First-principles data

Hf3ZnN in Cmcm was studied in the Boltzmann equation for a metal (r²SCAN, scaled by Ziman's formula, with PBEsol's spin-orbit correction), where its ρ<sub>ph</sub>(77 K) from Ziman's formula (r2SCAN, with any SOC correction) equals 7.66 uOhm cm.
Within r²SCAN, from the Fermi surface, Mg2Ni3Si in R-3m is found to have a ⟨ω<sub>p</sub>⟩ of 3.73 eV.